First-principles data

[harmonic transition-state theory on optB88-vdW//rev-vdW-DF2] the reaction Al(C2H5)I2* → Al(C2H5)I* + I* on Al-terminated D023-ZrAl3(110) (remark: the same calculation in rev-vdW-DF2 missed its lab check on barriers): lg(k_fwd/s⁻¹) at 200 °C = 11.7, lg(k_fwd/s⁻¹) at 300 °C = 11.9, lg(k_fwd/s⁻¹) at 400 °C = 12.0, log10 of the reverse rate constant in s⁻¹ at 300 °C, per site at unit coverages = 9.6, log₁₀ of the surface reaction probability per collision from the gas phase at 300 °C = 0.0
[r2SCAN+rVV10] initially bare Ag(111), after adsorbing 10.4 Br per nm², 0.86 nm² cell (remark: a rebuilt layer, which a real surface needn't reach): mean Bader charge before the modification, lifted surface Ag bonded to 4 Br of the added atoms = -0.02 e, mean Bader charge after the modification, lifted surface Ag bonded to 4 Br of the added atoms = 0.48 e, pre-modification mean bond distance of intact back bonds to Ag for lifted surface Ag coordinated by 4 added Br = 2.883 angstrom, mean length after the modification step of the back bonds to silver that remain intact, at a lifted surface silver atom bonded to 4 of the added bromine atoms = 3.231 angstrom
[rev-vdW-DF2] substitutional Sb at the Ru site 4.2 Å below the Al/Ru-terminated RuAl(110) surface (remark: this method missed its lab check on pure metals): substitution energy E_sub with SbH₃ gas minus 3/2 H₂ as the Sb reservoir and solid Ru as the Ru reservoir = 0.28 eV
[optB88-vdW on rev-vdW-DF2 geometries] bare (110) surface of RuO₂, ordered monolayer of the thiol C4H10S (R-SH → RS* + H*, R = butyl, H* on a surface anion), 5.1 molecules per nm², 2 per cell (remark: not checked against measurements; r2SCAN+rVV10's magnetism here may be an artefact; noisy by about 0.05 eV): work function Φ of the uncoated substrate = 5.75 eV
[rev-vdW-DF2 on r2SCAN+rVV10 geometries] amorphous La2Si2O7, reaction La-O + H2 → La-H + H-O of one molecule with one La-O bond, at one 2.36 Å bond picked for a low transition state and for a low product, with the attacked La bonded to 7 O, and the leaving O to 3 La at angles of 109° and 110° to the bond (remark: barely checked against measurements; a learned potential made the glass; probably about 0.2 eV too low, to judge by coupled cluster on molecules; the search is unsure in glasses with a metal; the attacked bond doesn't fully break): saddle-point energy (isolated molecule + pristine glass taken as zero) = 0.42 eV
[PBEsol on r2SCAN geometries] additional cobalt atom in the amorphous La₂Hf₂O₇ matrix, mean over cells' lowest sites (remark: not checked against measurements; a learned potential made the glass): (2+/3+) CTL above the VBM = 0.99 eV, (+/2+) CTL above the VBM = 2.02 eV, (0/+) CTL above the VBM = 2.23 eV, (−/0) CTL above the VBM = 2.67 eV
[RPBE//r2SCAN+rVV10] pristine rutile TiO₂(110) after substitution of 2 Br for each of 5.2 O/nm², reaction O(surface) + Br2(g) → 2 Br(surface) + 1/2 O2(g), 1.15 nm² cell (remark: not checked against measurements; a rebuilt layer, which a real surface needn't reach; sensitive to the slab's thickness): avg. reaction energy, zero to current coverage = 1.55 eV
[r2SCAN+rVV10] isolated Co adatom on strained Ir(111) (in-plane εxx = εyy = −1.5%): dTS(ad–Ir), shortest, lowest-barrier hop = 2.39 angstrom, elevation above the unadsorbed surface's outermost atom at the activated state of the easiest hop = 1.97 angstrom, net Bader charge at the saddle point of the lowest-energy hopping path = 0.50 e, unsigned Hirshfeld spin moment of the adatom in the transition state for the easiest hop = 2.24 μ_B